Simulation summary

When Y2SiWO8 in I-4 (+1.5% strain along [001], no Poisson relaxation) is calculated with GGA-PBEsol, the CBM effective mass is 2.10 m₀.

When SbBN2 in R3 (fixed AlBN2 cell) is calculated with PBE+D3(BJ), the CBM effective mass is 0.72 m₀.

We ran LAK on ScGa2AlO6 in Cm (+1.5% biaxial strain in the (100) plane) and found that its CBM effective mass is 0.37 m₀.

We ran revTPSS on ordered GeZr0.5Ti0.5O3 in I4mm and found that its CBM effective mass is 0.41 m₀.

We ran GGA-PBEsol on Ba2TiSnO6 in P4/mmm (-1.5% biaxial strain in the (001) plane) (remark: doubtful) and found that its CBM effective mass is 0.63 m₀.

We ran GGA-PBE on ordered Mg0.25Zn0.75O in Pmm2 (+1.5% (001) biaxial strain) and found that its CBM effective mass is 0.20 m₀.

We ran GGA-PBE on PbGeSiN4 in Pm and found that its CBM effective mass is 0.25 m₀.

When CdMnSe2 in Pm (+2% (100) biaxial strain) is calculated with r²SCAN, the CBM effective mass is 0.17 m₀.